| compound | space group | theory | NN K–As separation [Å] | NN K–Br separation [Å] |
|---|---|---|---|---|
| K₄AsBr | I4₁/amd | r²SCAN+rVV10 | 3.31 | 3.46 |